DFT results

- AgLi$_{4}$Cl$_{5}$ (I4/mmm), carriers: both: a calculation of masses (PBEsol's bands fitted to HSE06's, with spin-orbit coupling only for holes) (remark: or more) HSE06-calculated hole mass m$_{h}$ along the highest-mass direction 50 mₑ